Simulation summary

When phosphorus occupying the germanium site at the interface of GaAs grown on (001)-oriented germanium (0.78×10¹⁴ per cm²) is calculated with DFT (r2SCAN), the energy of segregation from the germanium interior to the interface is -0.22 eV.

When Hf-for-Ni substitution at the NiSi/Si interface, NiSi(100) ∥ Si(111) (0.65×10¹⁴ per cm²) is calculated with DFT (r2SCAN) (remark: another sort of site lies lower; the contact is strongly strained; an idealized interface; this method failed its lab check), the E_seg (relative to bulk NiSi) is -0.99 eV.

When B in place of Ge at the interface of PdGe(001) on Ge(111) (1.2×10¹⁴ per cm²) is calculated with hybrid DFT (HSE06) (remark: an idealized interface; the same calculation in r2SCAN failed its lab check), the energy of segregation from the germanium interior to the interface is -0.54 eV, the E_seg (relative to bulk PdGe) is -1.21 eV and the relative solute energy in bulk PdGe (solute in bulk Ge taken as zero) is 0.67 eV.

We ran DFT (r2SCAN) on Cl interstitial at the interface between TiC(111) and 4H-SiC(0001̄) (3.05×10¹⁴ per cm²) (remark: a lone dopant may differ; an idealized interface; this method failed its lab check on Si and Ge) and found that its ΔE_seg from 4H-SiC is -4.32 eV, its E_seg (relative to bulk TiC) is 0.01 eV, its E_seg(from bulk 4H-SiC) − E_seg(from bulk TiC) is -4.33 eV and its ΔΦBn (doped − undoped) is 0.30 eV.

We ran DFT (r2SCAN) on Se in place of Ge or Si at the interface of Ge on Si0.25Ge0.75(001) (0.79×10¹⁴ per cm²) (remark: the alloy is an ordered stand-in) and found that its E_seg (relative to bulk Si₀.₂₅Ge₀.₇₅) is 0.00 eV and its energy of segregation from the germanium interior to the interface is -0.05 eV.

We ran DFT (r2SCAN) on Si→S substitution at the Y₃Si₅(0001)/Si(111) junction interface (1.3×10¹⁴ per cm²) (remark: a lone dopant may differ; an idealized interface; this method failed its lab check) and found that its energy of segregation from the silicon interior to the interface is -2.76 eV, its E_seg (relative to bulk Y₃Si₅) is 0.06 eV, its relative solute energy in bulk Y₃Si₅ (solute in bulk Si taken as zero) is -2.82 eV and its ΔΦBn (doped − undoped) is -0.03 eV.

We ran DFT (r2SCAN) on Si→Sb substitution at the Y₃Si₅(0001)/Si(111) junction interface (1.3×10¹⁴ per cm²) (remark: a lone dopant may differ; an idealized interface; this method failed its lab check) and found that its energy of segregation from the silicon interior to the interface is -0.72 eV, its E_seg (relative to bulk Y₃Si₅) is 0.54 eV and its relative solute energy in bulk Y₃Si₅ (solute in bulk Si taken as zero) is -1.26 eV.

We ran hybrid DFT (HSE06) on Cl as an interstitial at the interface of NiSi2(110) on Si(110) (1.59×10¹⁴ per cm²) (remark: another sort of site lies lower; an idealized interface; the same calculation in r2SCAN failed its lab check) and found that its energy of segregation from the silicon interior to the interface is -0.89 eV, its E_seg (relative to bulk NiSi₂) is -3.32 eV, its relative solute energy in bulk NiSi₂ (solute in bulk Si taken as zero) is 2.43 eV and its ΔΦBn (doped − undoped) is 0.14 eV.

When substitutional Pt on the Ti site at the C49-TiSi₂(021)/Si(110) interface (1.19×10¹⁴ per cm²) is calculated with DFT (r2SCAN) (remark: another sort of site lies lower; a nearly equal site gives another shift; the contact is strongly strained; an idealized interface; this method failed its lab check), the segregation energy referenced to the C49-TiSi₂ interior (negative favours the interface) is -1.84 eV.

When scandium sitting on gallium or indium sites where the In₀.₅Ga₀.₅As layer meets the underlying InP(001) (1.43×10¹⁴ per cm²) is calculated with DFT (r2SCAN), the E_seg (relative to bulk InP) is -0.01 eV, the E_seg (relative to bulk In₀.₅Ga₀.₅As) is -0.17 eV, the partition energy in In₀.₅Ga₀.₅As relative to InP is 0.15 eV and the change in the band discontinuities ΔEv and ΔEc (In₀.₅Ga₀.₅As minus InP) is 0.00 eV.

We ran DFT (r2SCAN) on C in place of Ge at the interface of GaAs on Ge(110) (0.73×10¹⁴ per cm²) and found that its energy of segregation from the germanium interior to the interface is -0.22 eV and its band line-up shift (GaAs minus Ge) is 0.02 eV.

We ran hybrid DFT (HSE06) on C49-TiSi₂(131)/Si(111) interface with As substituted for Si (1.3×10¹⁴ per cm²) (remark: the reference site may not be converged; an idealized interface; the same calculation in r2SCAN failed its lab check) and found that its energy of segregation from the silicon interior to the interface is -1.25 eV, its segregation energy referenced to the C49-TiSi₂ interior (negative favours the interface) is -1.28 eV and its impurity energy difference between bulk C49-TiSi₂ and bulk Si, E(C49-TiSi₂) − E(Si) is 0.03 eV.

We ran DFT (r2SCAN) on type-A NiSi₂(111)/Si(111) interface with S substituted for Si (0.49×10¹⁴ per cm²) (remark: an idealized interface; this method failed its lab check) and found that its energy of segregation from the silicon interior to the interface is -1.29 eV, its E_seg (relative to bulk NiSi₂) is -1.15 eV and its ΔΦBn (doped − undoped) is -0.06 eV.

When Te impurity on the P site at the Au(001)/InP(001) interface (1.43×10¹⁴ per cm²) is calculated with hybrid DFT (HSE06) (remark: the reference site may not be converged; a lone dopant may differ; an idealized interface; the same calculation in r2SCAN failed its lab check on Si and Ge), the E_seg (relative to bulk InP) is -0.89 eV.

We ran DFT (r2SCAN) on Bi in place of Si at the interface of Ti5Si3(10-11) on Si(001) (1.69×10¹⁴ per cm²) (remark: another sort of site lies lower; the contact is strongly strained; a lone dopant may differ; an idealized interface; this method failed its lab check) and found that its energy of segregation from the silicon interior to the interface is -0.79 eV, its E_seg (relative to bulk Ti₅Si₃) is -1.34 eV and its relative solute energy in bulk Ti₅Si₃ (solute in bulk Si taken as zero) is 0.55 eV.

We ran hybrid DFT (HSE06) on Ge→P substitution at the NiGe(212)/Ge(001) junction interface (1.55×10¹⁴ per cm²) (remark: the contact is strongly strained; the reference site may not be converged; an idealized interface; the same calculation in r2SCAN failed its lab check) and found that its energy of segregation from the germanium interior to the interface is -1.16 eV, its E_seg (relative to bulk NiGe) is -0.23 eV and its relative solute energy in bulk NiGe (solute in bulk Ge taken as zero) is -0.94 eV.